formula  symmetry  theory  c$_{13}$ [GPa]  c$_{33}$ [GPa]  c$_{44}$ [GPa]  Voigt-Reuss-Hill Poisson ratio ν$_{VRH}$  polycrystalline longitudinal sound velocity [km s⁻¹]  polycrystalline transverse sound velocity [km s⁻¹]
CsIF  I4/mmm  PBEsol  14.29  60.77  3.87  0.335  2.430  1.211